{"formula": "Mg8Cu2Au", "sg": "C2/m", "xc": "r²SCAN", "elastic constant (C11) [GPa]": 78.2, "elastic constant (C12) [GPa]": 28.9, "elastic constant (C13) [GPa]": 37.3, "elastic constant (C22) [GPa]": 101, "elastic constant (C23) [GPa]": 44.4, "elastic constant (C33) [GPa]": 102}
{"formula": "Y2Ru5GeB2", "sg": "P4/mbm", "xc": "r²SCAN", "states at the Fermi level [per eV per atom]": 0.72}
{"formula": "Cr4Se3S3", "sg": "R3", "xc": "r²SCAN", "elastic constant (C11) [GPa]": 136, "elastic constant (C12) [GPa]": 35.3, "elastic constant (C13) [GPa]": 38.6, "elastic constant (C33) [GPa]": 107, "elastic constant (C44) [GPa]": 54.5, "elastic constant (C14) [GPa]": -2.3}
{"formula": "Nb6WSn", "sg": "Pm-3", "xc": "r²SCAN", "states at Fermi level with spin-orbit coupling [per eV per atom]": 0.60}
{"formula": "KSbSe2", "sg": "P-1", "xc": "HSE", "calculated band gap [eV]": 2.09}
{"formula": "Ca8PtSn2", "sg": "C2/m", "xc": "r²SCAN", "interband ε2 (0.5 eV)": 30, "interband ε2 (0.75 eV)": 29, "interband ε2 (1 eV)": 25, "interband ε2 (1.25 eV)": 20, "interband ε2 (1.5 eV)": 16, "interband ε2 (2 eV)": 15}
{"formula": "C18H32Cl2N12O4Zn", "sg": "P-1", "xc": "r2SCAN+rVV10", "elastic constant (C44) [GPa]": 5.2, "elastic constant (C55) [GPa]": 8.1, "elastic constant (C66) [GPa]": 3.7, "elastic constant (C14) [GPa]": -2.2, "elastic constant (C15) [GPa]": 5.4, "elastic constant (C16) [GPa]": 1.4}
{"formula": "Ba2TcO4", "sg": "I4/mmm", "xc": "r²SCAN", "net moment [μB/atom]": 0.00}
{"formula": "Cd3In", "sg": "Pm-3m", "xc": "r²SCAN", "volume [Å³/atom]": 22.7}
{"formula": "SrCaPb2Cl8", "sg": "P2/m", "xc": "r2SCAN+rVV10 shifted to the HSE06 gap", "refractive index at 589 nm (at 29° from c)": 1.85, "refractive index at 589 nm (at 29° from a)": 1.88, "refractive index at 589 nm (along b)": 1.91}
{"formula": "Ta2Zn3Al", "sg": "P63/mmc", "xc": "r²SCAN", "interband ε2 (3 eV)": 14, "interband ε2 (5 eV)": 11}
{"formula": "Ni2CuZn6", "sg": "P-3m1", "xc": "r²SCAN", "resistivity times mean free path along worst axis [×10⁻¹⁶ Ω m²]": 8.24}